| Formula | System | Functional | Remark | Saddle-point energy relative to the initial site, ZPE not included [eV] |
|---|---|---|---|---|
| outward diffusion of fluorine at the Al-terminated γ-TiAl(110) surface | indices of the four-atom cell, the most weakly bound atom of an adsorbed layer of 10.2 F atoms/nm² (7 per cell), with the others left on the surface, from its most stable site 2.15 to 5 Å deep to that up to 2.15 Å deep | RPBE on rescaled rev-vdW-DF2 geometries | not checked against measurements; a whole plane shifted sideways, so it may depend on the slab's size; not the effective barrier, as the route passes a lower minimum that would trap the atom | 0.18 |
| O migration toward the surface in the Mo/Si-terminated tetragonal MoSi<sub>2</sub>(110) slab | O_sub → O_ads between lowest-energy sites, starting depth ≤ 2.15 Å, weakest-bound of 3 adatoms per cell (5.6 nm⁻²), the rest coadsorbed | RPBE on rescaled rev-vdW-DF2 geometries | not checked against measurements; metastable, as a structure with another adatom moved lies lower; a lower minimum on the inner side makes the barrier from there higher; the saddle leads to a state with another adatom moved; not the effective barrier, as the route passes a lower minimum that would trap the atom | 0.18 |
| outward fluorine transport at the (110)-oriented tungsten surface | most weakly bound atom of a 10.5 atoms/nm² F adlayer (6 per cell), the rest remaining adsorbed, from its most stable site at a depth of 2.15–4.3 Å to its most stable subsurface site within 2.15 Å of the surface | RPBE on rescaled rev-vdW-DF2 geometries | not checked against measurements; the saddle leads to a state with another adatom moved; not the effective barrier, as the route passes a lower minimum that would trap the atom | 0.66 |
| migration of the N atom from a deeper site toward the Al-terminated (100) surface of RuAl | N_sub → N_ads between lowest-energy sites, starting depth ≤ 2.15 Å, weakest-bound of 7 adatoms per cell (9.8 nm⁻²), the rest coadsorbed | rev-vdW-DF2 | not checked against measurements; not the effective barrier, as the route passes a lower minimum that would trap the atom | 1.90 |
| diffusion of B toward the bulk at the Ni/Si-terminated NiSi(111) surface | b < a < c setting, B coverage 1.3 nm⁻², lowest-energy site ≤ 2.15 Å deep → lowest-energy site 2.15–4.3 Å deep | r2SCAN+rVV10 on rescaled rev-vdW-DF2 geometries | not checked against measurements; the saddle leads to a state with a displaced host atom; not the effective barrier, as the route passes a lower minimum that would trap the atom | 1.22 |